First-principles data

| formula | space group | system | method | remark | γ_surf [J/m2] | experimental value |
|---|---|---|---|---|---|---|
| rammelsbergite (NiAs2) | Pnnm, No. 58 | (100) face, 9.5 Å thin film | PBE | doubtful: it includes the strain energy of another functional's geometry | 1.2 | - |
| LiI (lithium iodide) | Fm-3m, No. 225 | (110) face, 6.4 Å thin film | PBEsol+D3(BJ) | - | 0.5 | - |
| intermetallic ReFe3 | P63/mmc, No. 194 | (0001) face, 6.1 Å thin film | PBE | doubtful | 2.8 | - |
| PtNiGeSi | Pmc21, No. 26 | (010) face, 11.9 Å thin film | MACE-MPA-0 (machine-learned potential) | - | 1.5 | - |
| bcc In | - | (110) face, 13.1 Å thin film | PW91 | doubtful: it includes the strain energy of another functional's geometry | 0.3 | In (I4/mmm): mean surface energy = 0.63 J/m² (generally measured just below the melting point) |
| InLiO | P4/mmm | (110) surface, 4.1 Å film | WC | doubtful: it includes the strain energy of another functional's geometry | 0.5 | - |
| PtNiSi2 (platinum nickel silicide) | Pmc21, No. 26 | (010) face, 11.6 Å thin film | PET-OMat-S (machine-learned potential) | - | 1.8 | - |
| CdZnSe2 (cadmium zinc selenide) | R3m, No. 160 | (11-20) face, 8.1 Å thin film | revPBE | doubtful: it includes the strain energy of another functional's geometry | 0.2 | - |
| MnP-type PdGe | Pnma, No. 62 | (010) face, 5.4 Å thin film | PET-MAD-S 1.6 (machine-learned potential) | - | 1.2 | - |
| tetragonal LaC2 | I4/mmm | (110) surface, 16.5 Å film | PET-MAD-S 1.6 (machine-learned potential) | - | 0.6 | - |
| rock-salt ZnO | - | (110) face, 4.6 Å thin film | MACE-MPA-0 (machine-learned potential) | - | 1.6 | - |
| PbSi2 (lead silicide) | P3m1, No. 156 | (11-20) face, 6.3 Å thin film | RPBE | - | 0.5 | - |